Simulation summary

With r2SCAN, we obtain for NaGeH (P2₁/m) an average distance from the Ge site to its first coordination shell of 1.612 Å.

Calculations on NbTaGe₃As (Cm) with r2SCAN yield an average distance from the Ge site to its first coordination shell of 2.805 Å.